| Crystal | Symmetry | Case | Method | Remark | ΔEf [eV] |
|---|---|---|---|---|---|
| orthorhombic Ba4Au3Zn | Pmm2 | Au_{Zn}×, 32-atom supercell, referenced to the pure elements | HSE06 | doubtful: it includes the strain energy of another functional's geometry | -1.06 |
| orthorhombic Hf2ZrIrAu2Al3 | Amm2 | V_{Au}×, 36-atom supercell, referenced to the pure elements | PBEsol | - | 3.22 |